compound	symmetry	case	method	remark	result
a-HfO2/a-In2O3 interface with a nearby oxygen vacancy	-	0.6 Å into the amorphous In2O3 from interface 1	TASK	one site in one model; the glass itself may hold the carrier; includes a wider rearrangement of the stack; a lower structure may be missing; the same calculation in HSE06 missed its lab check	transition level above valence band of amorphous In2O3 (+2/0) 1.95 eV
α-Al2O3	R-3c	N at the O position (NO), net spin 0 μB at charge +1 and 1 μB at charge 0	DFT-r2SCAN	the spin is unsure	mass-weighted displacement ΔQ between the charge states (+1/0) 3.68 amu^½ Å; largest displacement of an atom between the charge states (+1/0) 0.69 Å
adsorbate-free Co (0001) facet	-	surface Co atom (bonded to 9 Co, and to O of the adsorbate; 0.1 Å above the adsorbate-free surface's top heavy atom) beside intact adsorbed tricarbonyl(1,3-cyclohexadiene)ruthenium, coverage 1.19 per nm²	PBEsol ΔSCF on r2SCAN+rVV10 geometries	its lab check passed, but had no case like this; its calibration, in a metal, may not carry over; about the mean of a spin-split line	core-level Co 2p3/2 binding energy (from the Fermi level, calibrated to one measured line) 778.11 eV
amorphous In-Ga-Zn oxide (In:Ga:Zn = 2:3:1)	-	In atom (bonded to 7 O; to 6 O without the defect; 2.40 Å from the defect) at an O vacancy (charge +2; the missing O was bonded to 3 In and 1 Ga; nearest metals In at 2.4 Å, In at 2.4 Å, In at 2.5 Å, Ga at 2.6 Å and Ga at 2.6 Å)	HSE06 on r2SCAN geometries	such values missed their lab check, which had only other elements; a learned potential made the glass; includes a lasting rearrangement of the glass	quadrupole coupling C_Q of ¹¹⁵In -105 MHz
Mo3Al	Pm-3n	Sb migration by the vacancy mechanism, starting from Sb on Mo's site and a vacancy of Mo, whose lowest pair has Sb moved to Al's site, rich limits set by the pure elements or spontaneous vacancies, ignoring other compounds	DFT-r2SCAN	this method missed its lab check; an upper bound; diffusion in real samples may be far faster	activation energy of diffusion with equilibrium vacancies (Mo-rich) 5.35 eV; activation energy of diffusion with equilibrium vacancies (Al-rich) 5.01 eV
zinc-blende GaAs	F-43m	As–Si defect pair (AsGa–SiGa), charge +1, Cs symmetry, local vibrational mode: the 3rd highest of 3	DFT-r2SCAN	the cell may be too small	share of the mode's kinetic energy (on the defect's Si) 0.81; share of the mode's kinetic energy (on an As 2.40 Å from the defect's Si, the higher in share of 2 such) 0.08; share of the mode's kinetic energy (on an As 2.40 Å from the defect's Si, the lower in share of 2 such) 0.08; angle of the motion from a ⟨110⟩ direction (for the defect's Si) 0 degrees
interstitial H near the interface of SiO2 on Si(110)	-	0.3 Å into the Si from interface 1, bonded to 1 Si at charge +1, bonded to 1 Si at charge -1	TASK	one site in one model; one charge is only metastable; its rebonding leaves an atom further out short of a bond; the same calculation in HSE06 missed its lab check	transition level above valence band of Si (+1/0) 1.10 eV
amorphous In-Ga-O with In:Ga = 1:2	-	O atom (neighbours Ga at 1.93 Å (which has 4 O), Ga at 1.96 Å (3 O), Ga at 2.05 Å (4 O), In at 2.31 Å (5 O); 3.44 Å from the defect) at an O vacancy holding one H (charge 0; as H on metal; the missing O was bonded to 2 In and 2 Ga; nearest metals Ga at 1.7 Å, Ga at 2.3 Å, In at 2.4 Å, In at 2.6 Å and Ga at 3.6 Å)	DFT-r2SCAN	a learned potential made the glass; it may ionize in a larger cell; this form is never the stable one in HSE06	net s spin on the atom (in its PAW sphere) 0.009 electrons; net p spin on the atom (in its PAW sphere) 0.043 electrons
gaseous Cu(acac)(N2)	-	name: (acetylacetonato)(dinitrogen)copper	binary-encounter-Bethe (BEB) theory on G0W0 levels//ωB97X-D3(BJ)	not checked against measurements	total electron-impact ionization cross section at 10 eV 0.461 Å²; total electron-impact ionization cross section at 12 eV 1.28 Å²; total electron-impact ionization cross section at 15 eV 3.03 Å²; total electron-impact ionization cross section at 20 eV 7.25 Å²; total electron-impact ionization cross section at 30 eV 14.0 Å²; total electron-impact ionization cross section at 50 eV 20.4 Å²
six-coordinated surface site of ScF3(100)	-	ligand transfer F* + TiCl4 → Cl* + TiFCl3, which hands Cl to a top Sc atom (originally bonded to 6 F), 1.62 nm² cell	r2SCAN+rVV10	-	zero-point correction to the activation barrier (from the adsorbed state) -0.01 eV; zero-point correction to the transition-state energy (relative to the separated reactants) 0.03 eV; zero-point correction to the adsorption energy before reaction 0.04 eV; zero-point correction to the reaction energy (from the separated reactants to the separated products) 0.01 eV
bare (0001)-oriented Ru	-	band of the skeletal bend at O bonded to Al, C and Ru (mixed with the skeletal bend at Al bonded to C, O and three Ru; rock of CH3 bonded to C; the lower in wavenumber of 2 such; one mode per cell) at the reacting site after the step AlMe2(OiPr) → AlMe(OiPr)* + Me*, 1.0 nm² cell	DFT-PBEsol	such values missed their lab check in r2SCAN+rVV10; the product may have lower forms	harmonic wavenumber 411 cm-1
aqueous conversion of [Ce(SO4)(OH)(H2O)7]⁺ (tricapped trigonal prismatic, singlet, ligand bound by 1 sulfuryl O) to [Ce(SO4)(OH)(H2O)6]⁺ (dodecahedral, singlet, ligand bound by 1 sulfuryl O)	-	balanced by liquid water; ligand, in any protonation state: sulfate	ωB97M-V/SMD//B3LYP-D4 with no outer waters	not checked against measurements	standard Gibbs energy change at 25 °C -12.2 kJ/mol